First-principles data

r2SCAN+rVV10 predicts that the reaction RuCpEt(CO)2 → RuC9H10O2* (in which the surface's Si-N bond parts; RuCpEt(CO)2 = dicarbonyl(cyclopentadienyl)(ethyl)ruthenium) at a full inhibitor layer of acetic acid (bound by AcOH + NH2* → C2H3O2* + NH3; 4.3 per nm²), less one molecule per cell, on a-Si₃N₄ with 4.3 NH₂/nm² and 4.3 NH/nm² (1.16 nm² supercell) (remark: one patch of a glass that a learned potential made; the slab has a lower form) has a reacting O–Si bond distance at the saddle point of 2.23 Å, a reacting C–N bond distance at the saddle point of 1.50 Å and a reacting Si–N bond distance at the saddle point of 1.91 Å.